DFT results

## SrCePt2As2 (space group P-3m1)
r²SCAN results
total DOS at the Fermi energy calculated with SOC: 0.85 per eV per atom